Simulation summary

[PBEsol] Ag8Al in I4/mmm, No. 139 (remark: without LO-TO splitting): maximum zone-center phonon frequency (no LO-TO splitting) = 202 1/cm
[MACE-MPA-0 (machine-learned potential)] Ba2MnSeO6 in P4/mmm, No. 123 (remark: not the ground state; without LO-TO splitting): maximum zone-center phonon frequency (no LO-TO splitting) = 496 1/cm
[PET-OMat-S (machine-learned potential)] Ru2As2TeSe in P-1 (remark: without LO-TO splitting): maximum zone-center phonon frequency (no LO-TO splitting) = 301 1/cm
[MACE-MPA-0 (machine-learned potential)] Ba2LaAcO4Cl2 in Amm2, No. 38 (remark: without LO-TO splitting): maximum zone-center phonon frequency (no LO-TO splitting) = 536 1/cm
[SevenNet-0 (machine-learned potential)] Cs2CoH4 in I4/mmm, No. 139 (remark: without LO-TO splitting): maximum zone-center phonon frequency (no LO-TO splitting) = 1788 1/cm
[PET-OMat-S (machine-learned potential)] BaCo2Si2 in I4/mmm, No. 139 (remark: without LO-TO splitting): maximum zone-center phonon frequency (no LO-TO splitting) = 385 1/cm
[MACE-MPA-0 (machine-learned potential)] Nb5Mo in P4/mmm (remark: without LO-TO splitting): maximum zone-center phonon frequency (no LO-TO splitting) = 227 1/cm
[PET-OMat-S (machine-learned potential)] Ni8Bi2P in Immm, No. 71 (remark: without LO-TO splitting): maximum zone-center phonon frequency (no LO-TO splitting) = 368 1/cm